formula & case & functional & result \\
\hline
adsorbate-free monoclinic ZrO$_{2}$(001) surface after reconstruction & recoil ejection of O from the surface, one trajectory with 10.22 eV imparted along the outward normal to the topmost atom, O, held to the surface by 2 O-Zr bonds, 1.07 nm² surface cell at 0 K & r2SCAN molecular dynamics & normal component of the O kinetic energy after 67.15 fs 0.71 eV; normal component of the O kinetic energy after 84.96 fs 0.59 eV \\
bare wz-ZnO(10$\bar{1}$0) & recoil ejection of O from the surface, 25° off-normal (outward) kick at a random open azimuth to the topmost O with 3 O-Zn bonds to the surface, 7.89 eV, one trajectory, 1.34 nm² cell, 0 K & r2SCAN molecular dynamics & normal component of the O kinetic energy after 6.59 fs 5.67 eV; normal component of the O kinetic energy after 12.87 fs 4.00 eV; normal component of the O kinetic energy after 20.38 fs 2.32 eV; normal component of the O kinetic energy after 32.36 fs 1.34 eV; normal component of the O kinetic energy after 46.27 fs 0.74 eV; normal component of the O kinetic energy after 64.04 fs 0.45 eV \\